Calculated properties

Sc₂Pd₃Au₄ (space group No. 12)
functional: r2SCAN+SOC
DOS near E_F (about ±0.2 eV): 0.470 states/eV per atom

In₄AlP₃As₂ (space group No. 119)
functional: DFT-PBEsol
cell volume per atom: 25.4 Å³ per atom

Si₃Sn (space group No. 225)
functional: optB88-vdW
DOS near E_F (about ±0.2 eV): 0.539 states/eV per atom
mean Fermi velocity ⟨v_F⟩: 12.77 10⁵ m/s

Ti₂Al₂WRu₃ (space group No. 99)
functional: hybrid DFT (HSE06)
cell volume per atom: 14.2 Å³ per atom

Cu₂InAlS₂Se₂ (space group No. 1)
functional: PET-OMAD-S+D3(BJ) (machine-learned potential)
lowest zone-centre optic mode frequency (negative when imaginary): 57.71 cm^-1

Ge3STe2 (space group Cm)
functional: r2SCAN+rVV10
effective mass of electrons: 0.20 m_0

BaCaRh4In2 (space group P2/m), +1.2% biaxial strain in the (001) plane
functional: DFT (r2SCAN)
DOS near E_F (about ±0.2 eV): 0.714 states/eV per atom
strain energy: 2.137 meV per atom
average in-plane normal stress (+ tensile, − compressive): 1.216 GPa

TaW₇ (space group No. 123)
functional: DFT (LDA)
cell volume per atom: 15.7 Å³ per atom

Au₅Cu₃ (space group No. 107), under 4 GPa
functional: hybrid DFT (HSE06)
calculated bandgap energy: 0.00 eV

Mg₂Au₁₀AlGa (space group No. 115)
functional: SevenNet-0 (machine-learned potential)
formation energy from the elements: -0.29 eV per atom

Sb₂SeO₆ (space group No. 68)
functional: DFT (LDA)
effective mass of electrons: 0.58 m_0

C2ClNO (space group P-1), at 1 GPa
functional: HSE06+D3
calculated smallest direct gap: 4.986 eV